Simulation summary

| compound | symmetry | system | method | result |
|---|---|---|---|---|
| ScGa₂AlN₄ | No. 65 | biaxial ε_∥ = +2%, (010) plane | evGW0@r²SCAN | theoretical bandgap energy 1.41 eV |
| TaMoN₂ | No. 150 | - | PET-OMAD-S (machine-learned potential) | formation energy from the elements -0.93 eV per atom |
| Cd4SnSe5 | I4/mmm | - | r²SCAN | D_calc 6.731 g/cm3; average nearest-neighbor distance 2.828 Å; lattice parameter a 4.072 Å; c lattice constant 28.66 Å; average Se-site bond length (6 nearest neighbors) 2.875 Å |
| ZrNi2Si2 | Fmmm | - | HISS | density of states within about 0.4 eV of the Fermi energy 0.340 states/eV per atom |